DFT results

| Formula | Space group | Case | Theory | Result |
|---|---|---|---|---|
| La5YO9 | R3 | - | PBEsol | formation enthalpy -3.53 eV per atom |
| CuNbO3 | R-3c | +1% biaxial strain in the (0001) plane | SevenNet-l3i5+D3(BJ) (machine-learned potential) | total energy per atom referenced to zero strain 1.905 meV atom⁻¹; average in-plane normal stress (+ tensile, − compressive) 2.688 GPa |
| TiW2NbO8 | Cmm2 | - | LAK | DOS within ~0.4 eV of EF 0.327 states/eV per atom |
| Ga₂AlN₃ | Cc | biaxially strained by -3% in the (001) plane | vdW-DF-cx | directionally averaged hole effective mass (harmonic mean) 0.510 m_e |